Calculated properties

formula	symmetry	method	result
trigonal Ca1 H18 Ru3 Sr5	P3m1	r2SCAN	density 4.15 g/cm³; decomposition energy (negative if stable) 5 meV atom⁻¹; cohesive energy 3.36 eV atom⁻¹
orthorhombic Ba1 Cu2 S3 Sr1	Pnma	the learned potential PET-MAD, at its own relaxed structure and not DFT's	V0 (MLIP-relaxed structure) 22.91 Å³/atom; formation energy ΔEf with structures relaxed and evaluated by a machine-learned interatomic potential -1.447 eV atom⁻¹; ML-potential decomposition energy (negative if stable, all structures relaxed with the same potential) 75 meV atom⁻¹
orthorhombic Co1 Na2 O3	Cmc21	r2SCAN	maximum local magnetic moment 2.80 μB; magnetization 0.00 T; FM stabilisation energy against the most favourable competing order -308 meV per magnetic atom
rhombohedral Fe6 Zn1	R-3m	r2SCAN	ΔEf 0.00 eV atom⁻¹
rhombohedral As1 Cd1 K4 P1	R3m	AFQMC on cohesion (against r2SCAN)	auxiliary-field quantum Monte Carlo correction to the cohesive energy -0.03 eV atom⁻¹
monoclinic F1 O4 Sr2 V1	P21/c	r2SCAN	volume per atom 15.3 Å³/atom
monoclinic Fe3 La1 O6	C2	r2SCAN	μ₀M (noncollinearity allowed) 0.00 T; EFM − E_min (minimum over collinear and non-collinear orders) 274 meV per magnetic atom
monoclinic Hg1 O3 Zn2	Pc	r2SCAN+rVV10	volume per atom 12.9 Å³/atom